According to GW (G0W0@PBE), C10H10Cl2CdN6O2 (space group P-1) has a calculated minimum direct band gap of 5.277 eV.